stannite Cu2HgSiTe4 (space group I-42m), Li on Hg's site; r²SCAN+rVV10 with HSE06 band edges; acceptor ionization energy (0/−): 0.02 eV; (0/−) defect level below the bottom of the conduction band: 0.82 eV
BaPd (space group Cmcm), neutral Ba vacancy, Ba-rich; r2SCAN meta-GGA; E_form: 2.82 eV
gallium selenide (space group #12), Cl-on-Se substitution, Wyckoff 4i, at 0.04 0 0.33 in direct coordinates; HSE06 hybrid DFT; (+/−) defect level above the top of the valence band: 1.68 eV; (+/−) defect level below the bottom of the conduction band: 0.48 eV
Sr2MgN2 (space group Ibam), (010) surface, ending in Sr over N; r2SCAN meta-GGA; energy of the lowest unoccupied surface state below the CBM: 0.52 eV; direction-averaged surface stress (tensile positive): 1.7 N/m